[RPBE//r2SCAN+rVV10] Ru(0001)-(2×2)-O (0.25 ML, hcp sites), reaction BuSH → SBu* + H* (by S-H scission, on the surface's metal atoms; BuSH = butanethiol), cell footprint 1.01 nm² (remark: not checked against measurements): reaction energy from the separated reactants to the adsorbed products, with the surface annealed = -0.63 eV